Calculated properties

With PET-MAD-S 1.6 (machine-learned potential), we obtain for the Zr-Ni-Ga compound ZrNiGa (space group P-62m) a mean atomic volume of 15.6 Å³ per atom.

With r2SCAN+D3(BJ)-ATM, we obtain for the (11-20) surface of KPF6 (space group R-3) (7.3 Å film) a γ$_{surf}$ of 0.18 J/m2.

With r2SCAN+SOC, we obtain for the point defect Al$_{\mathrm{Sn}}$ (next to 6 Ag and 6 Sn) in Au-Ag-Sn compound Au$_{2}$Ag$_{7}$Sn$_{3}$ (space group Amm2) (sublattice concentration 1/9) a D(E) averaged from about 0.4 eV below to about 0.4 eV above E$_{F}$ of 0.291 states/eV per atom.

With HSE, we obtain for the (10-10) surface of K$_{2}$Pb$_{2}$Ge$_{2}$O$_{7}$ (space group P-3) (film thickness 15.0 Å) a γ$_{surf}$ of 0.60 J/m2.